Calculated properties

Compound, Symmetry, Case, Theory, Result
Zr3WN6, Cmc21, -, Boltzmann equation in r²SCAN, "wave-like tunneling fraction of the lattice thermal conductivity at room temperature from the Boltzmann transport equation with r2SCAN 6.00 %; max/min LTC anisotropy at room temperature (DFT-r2SCAN + BTE) 1.67; minimum principal component of κph(300 K) from the BTE at the r²SCAN level 4.63 W m-1 K-1; average relative linewidth ⟨Γ/ω⟩ at room temperature from the r2SCAN phonon Boltzmann equation 1.70 %; directionally averaged lattice contribution to the thermal conductivity at room temperature (DFT, r2SCAN) 6.48 W m-1 K-1"
Li2SrSnTe4, I-42m, -, "a thermal average over PBEsol's bands (fitted to HSE06's, with spin-orbit coupling)", "m*_cond (electrons, HSE06 bands) 0.347 m₀"
Zn2HgSe3, Cc, (010) face, r2SCAN, surface energy σ 0.30 J/m²
ZnCdSeS, R3m, -, r²SCAN+rVV10, net magnetic moment μ 0.00 μB per atom
AlInAg2Se2S2, C2, -, HSE06, calculated lowest direct bandgap 1.95 eV; calculated Eg (with SOC) 1.92 eV
Ti3AgSe6, R-3, -, "Meep, on r²SCAN", wire-grid polarisation extinction ratio for 248 nm light 24.1 dB; wire-grid polarizer transmittance at 248 nm 44 %
Al2GeS, I-42d, -, r2SCAN, "lattice thermal conductivity along the a axis at room temperature from the Boltzmann transport equation with r2SCAN 16.37 W m-1 K-1; lattice contribution to the thermal conductivity along b at room temperature (Boltzmann transport, r2SCAN meta-GGA) 16.37 W m-1 K-1; c-axis phonon thermal conductivity κph at room temperature (Boltzmann transport equation, r²SCAN meta-GGA) 17.39 W m-1 K-1; mean free path above which phonons carry half of the heat at room temperature (Boltzmann transport, r²SCAN) 149.1 nm; r2SCAN-BTE orientationally averaged lattice thermal conductivity at room temperature in the isotopically pure limit 17.47 W m-1 K-1; four-phonon contribution to the total scattering rate of heat-carrying phonons at room temperature (BTE, r2SCAN) 7.0 %"
Fe10Al6B, P-31m, (0001) surface, r2SCAN, electron work function 3.84 eV
KAgHfTe3, P21/m, -, HSE06, highest principal lattice thermal conductivity at room temperature from the Peierls–Boltzmann equation with the HSE06 hybrid functional 1.38 W m-1 K-1; κL enhancement of the isotopically pure crystal over natural abundance at room temperature in HSE06 0.27 %
laihunite (Fe3Si2O8), -, -, r2SCAN, calculated band gap Eg 0.18 eV
Hg3SeS2, Fdd2, -, r²SCAN+rVV10, net magnetic moment μ 0.00 μB per atom
tantalum(IV) sulfide (TaS2), P-6m2, -, r²SCAN+rVV10, calculated band gap Eg 0.00 eV
Ca3AuN, Pm-3m, -, r2SCAN, mean imaginary relative permittivity ε″ due to interband transitions in the 800–2500 nm range 13.4; average 700–1350 nm optical absorption per particle volume for a small spherical nanoparticle in water 25.28 μm² per μm³; average 400–700 nm optical absorption per particle volume for a small spherical nanoparticle in water 18.8 μm² per μm³
CaGe3Se4, Pm, -, "a photodiode's simulation (drift-diffusion, with HSE06's gap and carriers and r²SCAN+rVV10's spectrum)", PD bandwidth 8.89 GHz; bandwidth-efficiency product 8.89 GHz; photocurrent density at saturation 1869.5 A/cm²; quantum efficiency under 980 nm illumination 100 %
Ti3V2Mn3, Immm, -, "r²SCAN+DMFT at 600 K with a fixed double counting, paramagnetic, from the conductivity under 0.5 eV", plasma energy from the DMFT conductivity integrated up to 0.5 eV 4.98 eV
Mg3Se2S, P-3m1, "temperature: 300, mass of: S, mass: 79.0", "Boltzmann equation in r²SCAN, with S's mass set to 79", "relative coherence contribution to the lattice thermal conductivity at room temperature (BTE, r2SCAN, one element's mass changed) 4.19 %; Γ_4ph/Γ_total of heat-carrying phonons at room temperature (r2SCAN, BTE, mass of one element changed) 12.2 %; κ-weighted median phonon MFP at room temperature with mass substitution on one element (Boltzmann transport, r2SCAN meta-GGA) 20.9 nm; a-axis lattice thermal conductivity κ_lat at room temperature with mass substitution on one element (r2SCAN, phonon BTE) 5.91 W m-1 K-1; r2SCAN lattice thermal conductivity κ_lat in the b direction at room temperature from the Boltzmann transport equation with one element's mass altered 5.91 W m-1 K-1; κph ∥ c (300 K, phonon BTE, DFT-r2SCAN, modified mass for one element) 6.87 W m-1 K-1"